DFT results

Cs2TeI6(1 1 1) in Fm-3m, no. 225, thickness t = 20.1 Å; SCAN; ionization potential (IP) 6.0 eV
fcc Sn(1 1 1), thickness t = 5.6 Å; PBE; surface energy σ 0.2 J/m2; vs lab value: Sn (I41/amd): mean surface energy = 0.685 J/m² (in Sn vapour, wire stretching)
K3P(10-11) in P6_3/mmc, no. 194, thickness t = 8.9 Å; PBEsol (remark: doubtful: it includes the strain energy of another functional's geometry); surface energy σ 0.3 J/m2
FeC2N2S2 in C2/m, no. 12, sheet, number of layers: 2; rev-vdW-DF2; work function Φ 5.3 eV
Bi2S3 in R-3m, no. 166, sheet, number of layers: 2; r²SCAN+D3(BJ); ionization potential (IP) 6.4 eV
SiO2, (001) film, approximately 8 Å thick; HSE06; calculated minimum vertical band gap 4.288 eV
Co3Zn2 in P3m1, no. 156, Al_Co defect (site 3 of 6), 16.7% Al-doped; PBEsol (remark: doubtful); net spin magnetic moment per cell 6.124 μB
SnPbS2 in P4/mmm, no. 123; PBEsol; highest Γ-point phonon frequency of the simulation cell 144.9 1/cm
Hf2CO in R-3m, neutral N interstitial, 28-atom cell, from the pure elements; MACE-MPA-0 (machine-learned potential); ΔE_f -1.4 eV
Li2AgAlN2(1 0 0) in Pmn2_1, no. 31, thickness t = 8.0 Å; PBE (remark: doubtful: the cells may differ in a second way, such as a distortion that only some of them made, so their differences needn't come from the stated change); ionization potential (IP) 3.5 eV
AlNbO4(0 1 0) in Pbcn, no. 60, thickness t = 5.6 Å; revPBE; calculated minimum vertical band gap 3.899 eV
rutile RuO2, neutral O_i defect, 24-atom host supercell; PBE; electronic DOS in a window of about ±0.4 eV centered on the Fermi energy 0.612 states/eV per atom